DFT results

According to DFT-PBEsol, Sc2MgHf (Pmm2) has a formation enthalpy of 0.08 eV atom⁻¹.

At the r2SCAN+rVV10 level, Pt2Rb2Ge (R-3m) shows a formation enthalpy of -0.27 eV atom⁻¹.